Ba2HfZrAu4Ga4 in Imm2 / r2SCAN+SOC (remark: doubtful: it includes the strain energy of another functional's geometry) / mixing energy relative to BaHfAu2Ga2 and BaZrAu2Ga2 in the P-6m2 structure: -0.021 meV atom⁻¹